Simulation summary

hexagonal AlTe (aluminum monotelluride) in No. 194 was studied in DFT (r2SCAN), where its clamped-ion permittivity ε$_∞$ computed with the r2SCAN functional equals 6.65.
tetragonal Zr$_2$SbO$_3$ in No. 129 was studied in DFT (r2SCAN), where its ΔH$_f$ equals -2.80 eV atom⁻¹.
Within DFT (r2SCAN), the (110) face of Heusler Cu$_2$TiIn is found to have a work function φ of 4.70 eV.
Within DD-r²SCANH with spin-orbit coupling, orthorhombic Rb$_2$Zn$_2$HfS$_5$ in No. 63 is found to have a theoretical energy band gap of 2.46 eV.
Be13C5N2 in Pnnm was studied in DFT (r2SCAN), where its shear modulus μ equals 205 GPa and its Young's modulus E equals 461 GPa.
rhombohedral SrZrN$_2$ in No. 166 was studied in QSGW, where its theoretical energy band gap equals 1.75 eV.
orthorhombic YCu$_3$Se$_3$ in No. 62 was studied in HSE06+D3, where its theoretical energy band gap equals 1.98 eV. Experiment gives YCu3Se3 (trigonal, P-3) a band gap of 0.88 eV (thermal gap from conductivity).
Within the study of a defect (r²SCAN, against HSE06's band edges), a H interstitial in orthorhombic CuHgBe$_2$AlTe$_5$ in No. 21 is found to have a ΔE$_f$ of the defect at midgap under optimal growth conditions for its formation of 1.21 eV.
A H interstitial in hexagonal YAl$_3$C$_3$ in No. 194 was studied in r²SCAN, against HSE06's band edges, where its formation energy of H_i⁺ at the VBM equals 0.38 eV.
Mn3Fe3As2P in P-62m was studied in DFT (r2SCAN), where its shear modulus μ equals 85 GPa and its Young's modulus E equals 217 GPa.
The (112) surface of orthorhombic Mn2B in Fddd was studied in DFT (r2SCAN), where its surface energy equals 2.49 J m⁻².
monoclinic Li$_2$Ag$_4$Be$_3$Ge$_3$S$_{12}$ in No. 7 was studied in hybrid DFT (HSE06), where its ΔH$_f$ equals -0.71 eV atom⁻¹.
Zn2Ti5O12 in P63mc was studied in NEVPT2, where its Ni²⁺ ³T_2 absorption band energy equals 0.79 eV, its Ni²⁺ ³A_2 → ³T_1(F) transition energy equals 1.36 eV and its Ni²⁺ ³A_2 → ³T_1(P) transition energy equals 3.04 eV.
Within DFT (r2SCAN), orthorhombic ThRu$_2$P$_2$ in No. 62 is found to have a cell volume per atom of 17.6 A^3/atom.
Within DFT (r2SCAN), orthorhombic GdTiNbO$_6$ (gadolinium titanium niobate) in No. 30 is found to have a total magnetic moment per atom of 0.00 μ_B/atom.
Fe5O7 in Cm was studied in r²SCAN+U, where its cell volume per atom equals 9.8 A^3/atom.
Within r²SCAN+rVV10, hexagonal Cu$_3$P (copper(I) phosphide) in No. 194 is found to have a shear modulus μ of 25 GPa and a Young's modulus E of 71 GPa.
Within r²SCAN+rVV10, the (010) face of orthorhombic LaZn$_2$AlSi in No. 44 is found to have a surface energy of 1.27 J m⁻².
orthorhombic ScMoGe in No. 62 was studied in DFT-PBEsol, where its electrical resistivity at 300 K equals 32.1 μΩ cm.
Within DFT (r2SCAN), the (210) face of C15 TiCr$_2$ (no spin) is found to have a work function φ of 3.87 eV.
indium vanadate-III was studied in r²SCANh, where its total magnetic moment per atom equals 0.00 μ_B/atom.
Within r²SCAN+rVV10, a H interstitial in monoclinic Sr$_3$CaBi$_{12}$ in No. 6 is found to have an E$_{bind}$ (single H interstitial) of -0.61 eV, a relaxation volume of one H interstitial of 3.1 Å3 and a change in total magnetization of the cell upon insertion of one H atom of 0.00 μ_B.
Within DFT (r2SCAN), trigonal Nd$_3$Ac$_5$O$_{12}$ in No. 156 (remark: 4f levels left out) is found to have a theoretical energy band gap of 4.16 eV.
Within DFT (r2SCAN), tetragonal MgGa$_2$SiN$_4$ in No. 121 is found to have an ε$_{STH}$ − ε$_{VBM}$ of 0.70 eV and an E$_{ST}$ (hole) of 0.11 eV.
Within DFT (r2SCAN), Th5InAs4 in R-3m is found to have a shear modulus μ of 40 GPa and a Young's modulus E of 104 GPa.
The (10$\bar{1}$0) face of trigonal Zr$_{30}$NiIn$_4$CBi$_{18}$ in No. 157 (no spin) was studied in DFT (r2SCAN), where its work function φ equals 4.03 eV.
orthorhombic GaCr$_3$O$_6$ in No. 33 was studied in hybrid DFT (HSE06), where its theoretical energy band gap equals 3.91 eV.
The (10-11) surface of BiSc3(BO3)4 in R3 was studied in DFT (r2SCAN), where its surface energy equals 0.86 J m⁻².
Within r²SCAN+rVV10, the (010) surface of RbScAl4CTeSe5 in Cm is found to have an ionization potential (IP) of 5.73 eV.
monoclinic Mg$_3$ZnIn$_8$S$_{16}$ in No. 6 was studied in an optimally tuned hybrid (PBE-based, with a spin-orbit correction), where its offset of the lowest direct gap above the band gap, calculated with the optimally tuned hybrid equals 0.09 eV.
Within DFT (r2SCAN), a H interstitial in cubic Na$_3$Pt$_4$Ge$_4$ in No. 217 (remark: in a cell of 11 atoms) is found to have an E$_{bind}$ (single H interstitial) of -0.51 eV and a relaxation volume of one H interstitial of 3.4 Å3.
Within DFT (r2SCAN), triclinic LiGdZn$_{14}$Ge$_{16}$As$_{24}$P$_8$ in No. 1 (remark: the magnetic order is undecided) is found to have a max. atomic moment of 6.99 μ_B, a magnetisation μ$_{0M}$ of 0.06 T and an energy advantage of parallel spin alignment over the best alternative arrangement of 0.0 meV per magnetic atom.